Simulation summary

We ran PBE on TaWO4 (space group #65) and found that its lowest optical phonon at the zone centre (negative if imaginary) is 124.1 cm⁻¹. We ran PET-MAD-S 1.6 (machine-learned potential) on ordered W0.5Mo0.5O3 (space group #129) (+1% (110) biaxial strain, out-of-plane dimension fixed) and found that its lowest optical phonon at the zone centre (negative if imaginary) is -223.8 cm⁻¹.